Calculated properties

We ran HSE06@PBE on the (100) surface of GaAl4As5 in Imm2 (4.0 Å film) and found that its calculated E_gap is 2.52 eV. We ran PBE+D3(BJ) on a two-dimensional structure of rhombohedral TlGaGe2Te2 in R3m (2-layer) and found that its energy of cleavage is 0.35 J/m2.